Calculated properties

- aqueous [Ru(C5H7O2)(H2O)4]⁺, octahedral, singlet, ligand bound by 2 carbonyl O; ligand, in any protonation state: acetylacetonate: B3LYP-D4/C-PCM with 12 explicit outer waters mean bond length from Ru to the ligand's carbonyl O 2.040 Å, mean ruthenium–oxygen distance for inner-sphere water ligands 2.162 Å, number of H-bonds donated by the solute to the outer waters 7, no. of H-bonds accepted from outer H₂O 5